Calculated properties

compound; symmetry; theory; result
CaHAsO4·2H2O; Cc; r2SCAN+rVV10; "rms displacement along one axis at 298 K (Ca) 0.099 Å; rms displacement along one axis at 298 K (H) 0.175 Å; rms displacement along one axis at 298 K (As) 0.091 Å; rms displacement along one axis at 298 K (O) 0.128 Å"
CaLaAgF6; P3; DFT-r2SCAN; "energy above hull 15 meV/atom; cohesive energy 5.23 eV/atom; density 5.38 g/cm³"